Calculated properties

PtVTe3S (space group P3m1) / HSE06+D3(BJ) / net moment 0.31 μB per atom